Q: What does GGA-PBEsol give for LaIrGe [I4_1md]?
A: The density of states within about 0.2 eV of the Fermi level is 0.513 states/eV per atom.